Computed values

Within DFT-LDA, Ag2Au (space group #71) (remark: doubtful: it includes the strain energy of another functional's geometry) is found to have a ΔHf of -0.02 eV per atom. Ni3PtSi8 (space group #221) was studied in LAK, where its ΔHf equals -0.20 eV per atom. Within PET-OMat-S (machine-learned potential), Ti3WC3N (space group #160) is found to have a ΔHf of -0.91 eV per atom. In2Ga3As2Sb3 (space group #160) was studied in SG4, where its ΔHf equals -0.08 eV per atom.